Crystal & Symmetry & System & Theory & Remark & Result \\
\hline
orthorhombic ZrTaV4 & I212121 & - & PET-OMAD-S (machine-learned potential) & - & transverse speed of sound in a polycrystal 1.631 km/s; elastic Debye temperature 222.4 K \\
KBaSb & P-62m & - & r2SCAN & - & hole mass (harmonic mean over directions) 0.345 m_e; shear modulus (Hill average) 13.60 GPa; Young's modulus (Hill average) 34.26 GPa; elastic constant C11 40.00 GPa; elastic constant C12 16.08 GPa \\
orthorhombic Zn3STe2 & C222 & -0.75% isotropic strain within the (001) plane & PBEsol & - & energy relative to the unstrained cell 0.733 meV/atom; mean in-plane stress, positive in tension -0.694 GPa \\
trigonal Ba3RuSb2O6 & P-3m1 & - & WC & - & density of states within about 0.4 eV of the Fermi level 0.380 states/eV per atom \\
triclinic CoMn2TaO6 & P1 & - & TM & doubtful: it includes the strain energy of another functional's geometry & formation energy -1.91 eV per atom \\
monoclinic Pb4Cd2Te5Se & C2/m & -1% isotropic strain within the (001) plane & PBEsol & - & volume 30.3 Å³ per atom \\
hexagonal Cd2WNbN4 & P-6m2 & 10 GPa & r2SCAN & - & density of states within about 0.2 eV of the Fermi level 0.344 states/eV per atom \\
orthorhombic Rh3CuAl4 & Pmmm & - & PET-OMat-S (machine-learned potential) & - & volume 13.5 Å³ per atom \\
tetragonal Ni5GaP & P4/mmm & +2% isotropic strain within the (100) plane & LDA & - & density of states within about 0.2 eV of the Fermi level 0.183 states/eV per atom; energy relative to the unstrained cell 8.575 meV/atom; mean in-plane stress, positive in tension 5.975 GPa \\
tetragonal BaCeMn2O6 & P4/mmm & - & PBEsol & - & density of states within about 0.2 eV of the Fermi level 0.898 states/eV per atom; spin polarisation near the Fermi level 75.41 %; largest spin moment on one atom 2.861 μB \\
cubic InSn2TaO6 & Fm-3m & - & r2SCAN & - & electron effective mass 0.28 electron masses \\
orthorhombic ScAgHfS4 & Imma & -1% axial strain in the [010] direction & PBEsol & - & volume 21.1 Å³ per atom \\
tetragonal Fe6CoGe & P4/mmm & - & PET-OMat-S (machine-learned potential) & - & elastic constant C44 113.2 GPa; Poisson's ratio (Hill average) 0.299; longitudinal speed of sound in a polycrystal 5.286 km/s; transverse speed of sound in a polycrystal 2.830 km/s; elastic Debye temperature 414.6 K \\
rhombohedral HgCdSTe & R3m & +1% isotropic strain within the (0001) plane & r2SCAN & - & lattice constant a 4.466 Å; lattice constant c 21.46 Å; density 6.353 g/cm³; mean distance to the nearest neighbour 2.634 Å; shortest distance from Hg to its first shell of neighbours 2.677 Å; longest distance from Hg to its first shell of neighbours 2.825 Å \\
tetragonal Hf2OsIn & P4/mmm & - & WC & doubtful & density of states within about 0.2 eV of the Fermi level 0.680 states/eV per atom; mean Fermi velocity 3.018 10⁵ m/s \\
monoclinic La4Fe4AlGa & C2 & - & PBEsol & - & formation energy -0.07 eV per atom \\
orthorhombic RhAuCu4 & Pmmm & - & RPA@r2SCAN & doubtful: it includes the strain energy of another functional's geometry & formation energy 0.02 eV per atom \\
B2 TiRu & Pm-3m & - & PET-OMat-S (machine-learned potential) & - & longitudinal speed of sound in a polycrystal 6.442 km/s; transverse speed of sound in a polycrystal 3.581 km/s; elastic Debye temperature 485.6 K \\
hexagonal TeO3 & P6322 & - & PBEsol & - & onset of strong absorption (10 per μm) 2.493 eV; reflectance at 589 nm 18.66 %; refractive index at 589 nm 2.494; extinction coefficient at 589 nm 0.239; refractive index at 193 nm 2.522 \\
tetragonal OsIn3 & P42/mnm & - & r2SCAN & - & elastic Debye temperature 288.2 K \\
SrGa2 & P6/mmm & +3% uniaxial strain along [1-100] & PBEsol+D3(BJ) & - & lowest optical phonon at the zone centre (negative if imaginary) 73.28 cm⁻¹ \\
tetragonal HfTiNbGa & P4mm & in the HfTiNbSn lattice & LDA & - & density of states within about 0.2 eV of the Fermi level 1.140 states/eV per atom; mean Fermi velocity 3.023 10⁵ m/s \\
monoclinic VPtSe3Te & Cm & +3% biaxial (100) strain at constant perpendicular cell length & HSE06+D3(BJ) & - & calculated band gap 0.00 eV \\
tetragonal LaAuCuGa2 & P4/nmm & +1% isotropic strain within the (001) plane & SevenNet-l3i5 (machine-learned potential) & - & energy relative to the unstrained cell 0.882 meV/atom; mean in-plane stress, positive in tension 0.702 GPa \\
RbNaZnO2 & C2/c & - & MACE-MPA-0 (machine-learned potential) & without LO-TO splitting & highest zone-center phonon 472 cm⁻¹ \\
triclinic MnTiF6 & P-1 & -3% isotropic strain within the (010) plane & r2SCAN & - & magnetic moment 0.00 μB per atom \\
VOI & P2/c & - & HSE06 & - & magnetic moment 0.00 μB per atom \\
Ne & Im-3m & - & LDA & - & volume 13.8 Å³ per atom \\
tetragonal BaCuSeF & P4/nmm & in the BaCuTeF lattice & PBEsol & doubtful & mean electronic relative permittivity 6.484; long-wavelength refractive index (mean over directions) 2.546 \\
CdZnSSe & R3m & - & PBEsol & - & density 5.087 g/cm³; mean distance to the nearest neighbour 2.400 Å; lattice constant a 4.052 Å; lattice constant c 19.90 Å; mean distance from the Cd site to its 4 nearest neighbours 2.539 Å \\
tetragonal Cd2Hg3Te5 & I-4m2 & - & PBEsol & - & volume 34.5 Å³ per atom \\
rock-salt BaS & Fm-3m & +2.4% biaxial strain in the (111) plane, other dimensions held & LDA & - & energy relative to the unstrained cell 11.09 meV/atom; mean in-plane stress, positive in tension 2.478 GPa \\